crystal & symmetry & theory & heat of formation [eV/atom] & experimental value \\
\hline
Ge$_{2}$Sb$_{4}$Se$_{3}$Te$_{5}$ & #160 & rev-vdW-DF2 & -0.03 & - \\
rutile-type SiO$_{2}$ & - & GGA-PBEsol & -2.75 & formation enthalpy -874.4 kJ/mol (stishovite, 298 K) \\
InGaS3 & R3c & GGA-PBE & -0.50 & - \\
TiFe2Co2Ni7 & P-4m2 & GGA-PBEsol & -0.17 & - \\